First-principles data

HSE run on rock-salt PbSe in Fm-3m, interstitial W (remark: a lower state may be missing; this method missed its lab check on levels) finished: zero-phonon transition energy for hole capture by the q = +3 defect = 0.55 eV, lattice relaxation energy for hole capture by the +3 charge state = 0.22 eV, average phonon energy ⟨ħω⟩ for hole trapping at a defect of charge +3 = 15 meV, S (Huang–Rhys, lower bound) for h⁺ capture at q = +3 = 14.9, classical NMP hole-capture barrier (initial charge state +3) = 0.11 eV, PL peak position for radiative hole capture by the +3 charge state = 0.32 eV
DD-RSH-CAM run on AlSb (aluminium antimonide), substitutional Ir impurity at the Al site finished: zero-phonon transition energy for hole capture by the q = -1 defect = 0.95 eV, lattice relaxation energy for hole capture by the -1 charge state = 0.16 eV, average phonon energy ⟨ħω⟩ for hole trapping at a defect of charge -1 = 27 meV, S (Huang–Rhys, lower bound) for h⁺ capture at q = -1 = 6.1, classical NMP hole-capture barrier (initial charge state -1) = 0.93 eV, PL peak position for radiative hole capture by the -1 charge state = 0.78 eV
HSE run on molybdenite (molybdenum(IV) sulfide) in P63/mmc, substitutional Pd impurity at the Mo site (remark: a less sure level; a lower state may be missing) finished: E_ZPL (electron capture, initial charge 0) = 0.79 eV, classical electron capture barrier for charge state 0 = 0.79 eV, PL peak position for radiative electron capture by the 0 charge state = 0.65 eV
DD-RSH-CAM run on ordered In0.25Al0.75As in P-43m, substitutional Rh impurity at the Al site, chemically ordered alloy finished: E_ZPL (electron capture, initial charge +1) = 1.72 eV, relaxation energy for electron capture in charge state +1 = 0.14 eV, mean phonon energy of the q → q − 1 electron-capture transition with q = +1 = 26 meV, lower bound on the HR factor for electron capture at charge +1 = 5.6, classical electron capture barrier for charge state +1 = 4.28 eV, PL peak position for radiative electron capture by the +1 charge state = 1.57 eV
HSE run on ordered Ga0.75Al0.25P in P-43m, substitutional Sn impurity at the P site, chemically ordered alloy (remark: not checked against measurements) finished: E_ZPL (electron capture, initial charge 0) = 1.55 eV, relaxation energy for electron capture in charge state 0 = 0.32 eV, mean phonon energy of the q → q − 1 electron-capture transition with q = 0 = 36 meV, lower bound on the HR factor for electron capture at charge 0 = 8.9, classical electron capture barrier for charge state 0 = 1.17 eV, PL peak position for radiative electron capture by the 0 charge state = 1.23 eV
r²SCAN with HSE06 band edges run on Y3Al5O12 garnet, substitutional Rh impurity at the Y site finished: E_ZPL (electron capture, initial charge 0) = 3.18 eV, relaxation energy for electron capture in charge state 0 = 1.29 eV, mean phonon energy of the q → q − 1 electron-capture transition with q = 0 = 65 meV, lower bound on the HR factor for electron capture at charge 0 = 19.9, classical electron capture barrier for charge state 0 = 0.69 eV, luminescence band width at 300 K for capture of an electron by the defect with charge 0 = 0.74 eV
r²SCAN with HSE06 band edges run on HfSiO4 (hafnium orthosilicate) in I41/amd, interstitial Cu atom (remark: a lower state may be missing; the carriers may be the host's own) finished: zero-phonon transition energy for hole capture by the q = -1 defect = 5.15 eV, lattice relaxation energy for hole capture by the -1 charge state = 2.35 eV, average phonon energy ⟨ħω⟩ for hole trapping at a defect of charge -1 = 45 meV, S (Huang–Rhys, lower bound) for h⁺ capture at q = -1 = 52.8, classical NMP hole-capture barrier (initial charge state -1) = 0.83 eV, emission linewidth at 300 K for hole capture by the -1 charge state = 0.91 eV
DD-RSH-CAM run on MgZn3Se4 in P-43m, Cu on Zn's site, an ordered alloy (remark: this method missed its lab check on levels) finished: zero-phonon transition energy for hole capture by the q = -1 defect = 1.99 eV, lattice relaxation energy for hole capture by the -1 charge state = 0.24 eV, average phonon energy ⟨ħω⟩ for hole trapping at a defect of charge -1 = 29 meV, S (Huang–Rhys, lower bound) for h⁺ capture at q = -1 = 8.1, classical NMP hole-capture barrier (initial charge state -1) = 3.25 eV, PL peak position for radiative hole capture by the -1 charge state = 1.75 eV
DD-RSH-CAM run on zeta-niobia, interstitial K atom (remark: a lower state may be missing; not converged with the cell's size; this method missed its lab check on levels) finished: zero-phonon transition energy for hole capture by the q = 0 defect = 4.44 eV, lattice relaxation energy for hole capture by the 0 charge state = 0.72 eV, average phonon energy ⟨ħω⟩ for hole trapping at a defect of charge 0 = 91 meV, S (Huang–Rhys, lower bound) for h⁺ capture at q = 0 = 8.0, classical NMP hole-capture barrier (initial charge state 0) = 4.77 eV, PL peak position for radiative hole capture by the 0 charge state = 3.72 eV
r²SCAN with HSE06 band edges run on ordered PbZr0.5Ti0.5O3 in R3m, substitutional vanadium impurity at the Pb site, site 3a, first coordination shell 9 × O, average site–O distance 2.77 Å (remark: this method missed its lab check on levels) finished: zero-phonon transition energy for hole capture by the q = +1 defect = 1.94 eV, lattice relaxation energy for hole capture by the +1 charge state = 1.32 eV, average phonon energy ⟨ħω⟩ for hole trapping at a defect of charge +1 = 50 meV, classical NMP hole-capture barrier (initial charge state +1) = 0.07 eV
r²SCAN with HSE06 band edges run on MgZn7Se8 in F-43m, C on Se's site, an ordered alloy, on the 16e site with 3 Zn + 1 Mg neighbours at a mean 2.47 Å finished: zero-phonon transition energy for hole capture by the q = -2 defect = 1.88 eV, lattice relaxation energy for hole capture by the -2 charge state = 0.44 eV, average phonon energy ⟨ħω⟩ for hole trapping at a defect of charge -2 = 38 meV, S (Huang–Rhys, lower bound) for h⁺ capture at q = -2 = 11.3, classical NMP hole-capture barrier (initial charge state -2) = 1.20 eV, emission linewidth at 300 K for hole capture by the -2 charge state = 0.38 eV
HSE run on CdTe (cadmium(II) telluride), interstitial Pt atom (remark: a lower state may be missing; this method missed its lab check on levels) finished: E_ZPL (electron capture, initial charge +1) = 1.19 eV, relaxation energy for electron capture in charge state +1 = 0.21 eV, mean phonon energy of the q → q − 1 electron-capture transition with q = +1 = 15 meV, lower bound on the HR factor for electron capture at charge +1 = 13.7, classical electron capture barrier for charge state +1 = 1.13 eV, PL peak position for radiative electron capture by the +1 charge state = 0.98 eV